DFT results

* Nb4W (I4/m): r²SCAN density 10.53 g/cc, mean NN distance 2.801 Å, lattice parameter along the a axis 7.337 Å, c lattice constant 3.253 Å, avg. NN distance at the Nb site (14 neighbors) 3.024 Å
* Cs2RbRhO6 (Fm-3m), +2% biaxial strain in the (001) plane: r²SCAN density 4.614 g/cc, mean NN distance 2.227 Å, min. Rb–1NN distance 2.697 Å, d$_{max}$ from Rb to its first coordination shell 2.806 Å, strain perpendicular to the (001) plane -0.647 %
* NbAu (P4/mmm): r²SCAN density 13.85 g/cc, lattice parameter along the a axis 2.881 Å, c lattice constant 4.187 Å, avg. NN distance at the Au site (12 neighbors) 2.908 Å
* W$_{2}$Ir$_{3}$Ni$_{3}$ (P$\bar{6}$m2): PBEsol density 17.70 g/cc, mean NN distance 2.610 Å, lattice parameter along the a axis 5.360 Å, c lattice constant 4.224 Å, avg. NN distance at the Ni site (12 neighbors) 2.646 Å